Calculations on Znᵢ in theta-Al₂O₃ (at the global minimum of its migration energy profile) with HSE (remark: a rival form or path lies close; not checked against measurements) yield an Ω_rel at q = 0 of 17.6 Å³.
Calculations on the V_Ir–S complex in IrO₂ [#136] (sulfur with 3 O in its first coordination shell) with r²SCAN (remark: rough, from a coarse k-mesh) yield a relaxation volume of 1.5 Å³.
With DD-r²SCAN, we obtain for a substitutional technetium impurity at the zinc site in wurtzite ZnO (in its lowest form at each charge) (remark: not checked against measurements) an Ω_rel for q = +3 with EF at the valence-band maximum of 16.2 Å³, a V_rel (q = +3, EF = CBM) of 23.6 Å³, a dΔE_f/dε for (001) in-plane biaxial strain (positive in tension), q = +3, εF = 0 at the VBM of -261 meV/% and a strain coefficient of the formation energy for uniaxial stress along [100], tension positive, charge state q = +3, EF = VBM of -71 meV/%.
With DD-r²SCAN, we obtain for the S_C-B_C associate in 4H-SiC (lowest formation energy configuration for each q) (remark: not checked against measurements) an Ω_rel for q = -1 with EF at the valence-band maximum of 16.1 Å³, a V_rel (q = -1, EF = CBM) of 15.7 Å³, a dΔE_f/dε for (001) in-plane biaxial strain (positive in tension), q = -1, εF = 0 at the VBM of -425 meV/%, a lowest slope of formation energy vs. tensile strain among defect orientations, uniaxial stress along [100], charge -1, Fermi level at the valence band maximum of -184 meV/% and a max. dE_f/dε over orientations (uniaxial stress ∥ [100], tensile ε > 0, q = -1, EF = E_VBM) of -142 meV/%.
Calculations on Na on Zn's site next to a vacancy of Zn in zinc-blende ZnS [F-43m] (in its lowest form at each charge) with DD-r²SCAN (remark: the pair may not be bound; not checked against measurements) yield an Ω_rel for q = -3 with EF at the valence-band maximum of 5.3 Å³, a V_rel (q = -3, EF = CBM) of -24.4 Å³, a min. slope of formation energy vs. (001) biaxial tensile strain across orientational variants of the defect, q = -3, EF = VBM of -28 meV/%, a largest (most positive) strain derivative of the formation energy among defect orientations, (001) biaxial tension, charge state -3, Fermi level at the valence band maximum of -8 meV/%, a lowest slope of formation energy vs. tensile strain among defect orientations, uniaxial stress along [110], charge -3, Fermi level at the valence band maximum of -19 meV/% and a max. dE_f/dε over orientations (uniaxial stress ∥ [110], tensile ε > 0, q = -3, EF = E_VBM) of 0 meV/%.
With DD-r²SCAN, we obtain for the N_O-Ge_Si associate in quartz (SiO₂) [#154] (lowest formation energy configuration for each q) (remark: not checked against measurements) an Ω_rel at q = 0 of 5.5 Å³.
With HSE, we obtain for F on Te's site in zinc-blende CdTe [F-43m] (in its lowest form at each charge) (remark: not checked against measurements) an Ω_rel for q = +1 with EF at the valence-band maximum of 6.6 Å³, a V_rel (q = +1, EF = CBM) of 20.4 Å³, a min. slope of formation energy vs. (001) biaxial tensile strain across orientational variants of the defect, q = +1, EF = VBM of -24 meV/%, a largest (most positive) strain derivative of the formation energy among defect orientations, (001) biaxial tension, charge state +1, Fermi level at the valence band maximum of 14 meV/%, a lowest slope of formation energy vs. tensile strain among defect orientations, uniaxial stress along [110], charge +1, Fermi level at the valence band maximum of -19 meV/% and a max. dE_f/dε over orientations (uniaxial stress ∥ [110], tensile ε > 0, q = +1, EF = E_VBM) of 33 meV/%.
With r²SCAN, we obtain for the O_N-C_B associate in c-BN (lowest formation energy configuration for each q) (remark: not checked against measurements) an Ω_rel for q = -1 with EF at the valence-band maximum of 6.2 Å³, a V_rel (q = -1, EF = CBM) of 5.7 Å³, a min. slope of formation energy vs. (001) biaxial tensile strain across orientational variants of the defect, q = -1, EF = VBM of -342 meV/%, a largest (most positive) strain derivative of the formation energy among defect orientations, (001) biaxial tension, charge state -1, Fermi level at the valence band maximum of -29 meV/%, a lowest slope of formation energy vs. tensile strain among defect orientations, uniaxial stress along [110], charge -1, Fermi level at the valence band maximum of -244 meV/% and a max. dE_f/dε over orientations (uniaxial stress ∥ [110], tensile ε > 0, q = -1, EF = E_VBM) of 71 meV/%.
With r²SCAN, we obtain for the Ti_Al-Ca_Al associate in AlN (lowest formation energy configuration for each q) (remark: not checked against measurements) an Ω_rel for q = +1 with EF at the valence-band maximum of 14.8 Å³, a V_rel (q = +1, EF = CBM) of 21.6 Å³, a dΔE_f/dε for (001) in-plane biaxial strain (positive in tension), q = +1, εF = 0 at the VBM of -257 meV/%, a lowest slope of formation energy vs. tensile strain among defect orientations, uniaxial stress along [100], charge +1, Fermi level at the valence band maximum of -107 meV/% and a max. dE_f/dε over orientations (uniaxial stress ∥ [100], tensile ε > 0, q = +1, EF = E_VBM) of -84 meV/%.
Calculations on the Ta_Sn-N_O associate in cassiterite (SnO₂) (lowest formation energy configuration for each q) with HSE (remark: the pair may not be bound; not checked against measurements) yield an Ω_rel for q = +1 with EF at the valence-band maximum of 1.1 Å³ and a V_rel (q = +1, EF = CBM) of 9.9 Å³.
Calculations on Ru_In in InP (lowest formation energy configuration for each q) with DD-r²SCAN yield an Ω_rel for q = +1 with EF at the valence-band maximum of -15.8 Å³, a V_rel (q = +1, EF = CBM) of -1.7 Å³, a dΔE_f/dε for (001) in-plane biaxial strain (positive in tension), q = +1, εF = 0 at the VBM of 64 meV/% and a strain coefficient of the formation energy for uniaxial stress along [110], tension positive, charge state q = +1, EF = VBM of 32 meV/%.
Calculations on the Clᵢ-Te_Si associate in Si (lowest formation energy configuration for each q) with r²SCAN yield an Ω_rel for q = +1 with EF at the valence-band maximum of 32.1 Å³, a V_rel (q = +1, EF = CBM) of 29.3 Å³, a min. slope of formation energy vs. (001) biaxial tensile strain across orientational variants of the defect, q = +1, EF = VBM of -269 meV/%, a largest (most positive) strain derivative of the formation energy among defect orientations, (001) biaxial tension, charge state +1, Fermi level at the valence band maximum of -228 meV/%, a lowest slope of formation energy vs. tensile strain among defect orientations, uniaxial stress along [110], charge +1, Fermi level at the valence band maximum of -224 meV/% and a max. dE_f/dε over orientations (uniaxial stress ∥ [110], tensile ε > 0, q = +1, EF = E_VBM) of -28 meV/%.
With r²SCAN, we obtain for the Zr_La-F_O associate in hexagonal La₂O₃ [#164] (lowest formation energy configuration for each q) (remark: not checked against measurements) an Ω_rel at q = 0 of -1.5 Å³, a rate of change of formation energy with (001) in-plane biaxial tensile strain at charge 0 of -23 meV/%, a lowest slope of formation energy vs. tensile strain among defect orientations, uniaxial stress along [100], charge 0 of -51 meV/% and a strain sensitivity of the defect formation energy under [100] uniaxial tensile stress, signed maximum over orientations (q = 0) of 29 meV/%.
With r²SCAN, we obtain for S_Zr in cubic ZrN (remark: not checked against measurements) a relaxation volume of 6.3 Å³, a biaxial strain coefficient of the defect formation energy ((001) plane, tensile positive), lowest value over all orientations of -168 meV/%, a biaxial strain coefficient of the defect formation energy ((001) plane, tensile positive), highest value over all orientations of -152 meV/%, a strain derivative of the defect formation energy for uniaxial stress along [100] (tensile strain positive), minimum over defect orientations of -76 meV/% and a strain derivative of the defect formation energy for uniaxial stress along [100] (tensile strain positive), maximum over defect orientations of -63 meV/%.
With r²SCAN, we obtain for the P_Si-La_Hf associate in HfSiO₄ [#141] (lowest formation energy configuration for each q) (remark: not checked against measurements) an Ω_rel for q = +1 with EF at the valence-band maximum of 15.3 Å³ and a V_rel (q = +1, EF = CBM) of 19.2 Å³.
Calculations on the Si_Al-Mg_Al associate in rhombohedral perovskite AlLaO₃ (lowest formation energy configuration for each q) with HSEsol (remark: rough, as the host's stress is far from linear; not checked against measurements) yield an Ω_rel at q = 0 of 1.9 Å³, a rate of change of formation energy with (001) in-plane biaxial tensile strain at charge 0 of -43 meV/%, a lowest slope of formation energy vs. tensile strain among defect orientations, uniaxial stress along [100], charge 0 of -15 meV/% and a strain sensitivity of the defect formation energy under [100] uniaxial tensile stress, signed maximum over orientations (q = 0) of 6 meV/%.